First-principles data

the second transition state in the aqueous cleavage of the Si-C bond of SiF3-CH2NH2 (a cluster model of a low-k film, as made or after a plasma) by water, 3 further explicit waters, in pure water, associative path; at this point: Si-O forms / B3LYP-D4/C-PCM / Si-C distance (bond to the leaving group) 1.932 Å / magnitude of the imaginary frequency 76 cm-1 / Si-O distance (forming bond) 2.372 Å / angle between the forming bond and the bond to the leaving group 79 degrees
intermediate in the aqueous cleavage of the Si-C bond of Si(OH)3-CF3 (a cluster model of a low-k film, as made or after a plasma) by water, 3 further explicit waters, in pure water, associative path; at this point: adduct / B3LYP-D4/C-PCM / Si-C distance (bond to the leaving group) 1.977 Å